Calculated properties

At the r²SCAN level, Nb$_2$Ni$_2$Zn (P4/mbm, #127) shows a magnitude of e²qQ/h at the Ni site of 15.0 MHz, a highest-frequency Ni NQR line of 7.59 MHz, an EFG tensor eigenvalue V$_{zz}$ for Zn of 3.76 ×10²¹ V/m², a η$_Q$(Zn) of 0.00, a magnitude of e²qQ/h at the Zn site of 11.1 MHz and a highest-frequency Zn NQR line of 3.32 MHz. At the r²SCAN+U level, SrCoRhO$_6$ (P1, #1) shows a magnitude of e²qQ/h at the Co site of 136 MHz, a highest-frequency Co NQR line of 29.1 MHz, an EFG tensor eigenvalue V$_{zz}$ for Rh of 4.86 ×10²¹ V/m² and a η$_Q$(Rh) of 0.32. At the r²SCAN level, Mn$_2$NiGaC (P4/mmm, #123) shows a magnitude of e²qQ/h at the Ni site of 11.8 MHz, a highest-frequency Ni NQR line of 5.90 MHz, an EFG tensor eigenvalue V$_{zz}$ for Ga of 4.23 ×10²¹ V/m², a η$_Q$(Ga) of 0.66, a magnitude of e²qQ/h at the Ga site of 17.5 MHz and a highest-frequency Ga NQR line of 9.38 MHz. At the r²SCAN level, ZrRuAs (Pnma) shows a magnitude of e²qQ/h at the Ru site of 43.5 MHz, a highest-frequency Ru NQR line of 13.0 MHz, an EFG tensor eigenvalue V$_{zz}$ for As of 1.36 ×10²¹ V/m², a η$_Q$(As) of 0.18, a magnitude of e²qQ/h at the As site of 10.3 MHz and a highest-frequency As NQR line of 5.15 MHz. At the r²SCAN level, rhombohedral Ca2BiHfO6 (R3, rhombohedral) shows a magnitude of e²qQ/h at the Hf site of 402 MHz and a highest-frequency Hf NQR line of 85.9 MHz. According to r²SCAN+U, TiTaVO6 (P42nm) has a magnitude of e²qQ/h at the Ta site of 860 MHz, a highest-frequency Ta NQR line of 167 MHz, an EFG tensor eigenvalue V$_{zz}$ for V of -7.82 ×10²¹ V/m², a η$_Q$(V) of 0.08, a magnitude of e²qQ/h at the V site of 9.83 MHz and a highest-frequency V NQR line of 2.11 MHz. According to r²SCAN+U, CsCoHP$_3$O$_{10}$ (C2, #5) has a magnitude of e²qQ/h at the Co site of 200 MHz, a highest-frequency Co NQR line of 41.2 MHz, an EFG tensor eigenvalue V$_{zz}$ for H of 0.53 ×10²¹ V/m², a η$_Q$(H) of 0.16, a magnitude of e²qQ/h at the H site of 0.037 MHz and a highest-frequency H NQR line of 0.029 MHz. According to r²SCAN, Nb$_{14}$VRu (P4/mmm, #123) has a magnitude of e²qQ/h at the Ru site of 20.3 MHz and a highest-frequency Ru NQR line of 6.09 MHz. At the r²SCAN level, NdScGe (I4/mmm, #139) shows a magnitude of e²qQ/h at the Ge site of 3.72 MHz and a highest-frequency Ge NQR line of 0.620 MHz. According to r²SCAN, La$_4$CoAl (F$\bar{4}$3m, #216) has a magnitude of e²qQ/h at the Al site of 0.850 MHz and a highest-frequency Al NQR line of 0.255 MHz. At the r²SCAN level, LiBaRh$_2$As$_2$ (P$\bar{3}$m1, #164) shows a magnitude of e²qQ/h at the Ba site of 31.7 MHz, a highest-frequency Ba NQR line of 15.9 MHz, an EFG tensor eigenvalue V$_{zz}$ for Rh of 4.78 ×10²¹ V/m², a η$_Q$(Rh) of 0.00, an EFG tensor eigenvalue V$_{zz}$ for As of -4.82 ×10²¹ V/m² and a η$_Q$(As) of 0.00. According to r²SCAN, RhTeS (P2$_1$/c, #14) has a magnitude of e²qQ/h at the S site of 9.11 MHz and a highest-frequency S NQR line of 4.77 MHz.